Formula  Symmetry  Case  measured  Functional  Remark  Calculated bandgap [eV]
SnSi7  Pm  +1.5% biaxial strain in the (100) plane, other dimensions held  -  GFN1-xTB (tight binding)  doubtful: the gap is so narrow that the bands may be crossed or inverted  0.07
SnS2  Pa-3, cubic  -  SnS2 (hexagonal, P-3m1): band gap = 2.3 eV  TASK  -  0.00
ordered PbSe0.8Te0.2  C2/m, monoclinic  at 0.5 GPa  -  r²SCAN  -  0.73
ordered Sn0.5Ge0.5S2  P-3m1, trigonal  on the lattice of SnGeSe4  -  HSE06  -  1.46
Sc2Te3  -  two-dimensional (2D) nanosheet, +2% uniaxial strain along a shortest lattice vector  -  HSE06  -  1.33
NiO  P42/mmc, tetragonal  -2% uniaxial strain along [100]  unstrained NiO (rock salt, Fm-3m): band gap = 3.7 eV  LDA (VWN)  -  0.00
ordered Si0.5Ge0.5O2  I41md, tetragonal  -2% uniaxial strain along [001]  -  revPBE  -  3.12
thortveitite-type Mg2As2O7  -  -2% uniaxial strain along [100]  -  HSE06@PBE  -  4.94